Calculated properties

Crystal  Space group  Functional  Result  experiment
RbCaBr3  Pnma  DFT-r2SCAN  bulk modulus 17 GPa  -
wurtzite BP  P63mc  r²SCAN+rVV10  bulk modulus 172 GPa  BP (F-43m): bulk modulus = 173 GPa
pilsenite (Bi₄Te₃)  -  optB88-vdW  net magnetic moment 0.00 μB/atom  -
Ge₆Os₇Sc₄  Im3̄m  DFT-r2SCAN  bulk modulus 200 GPa  -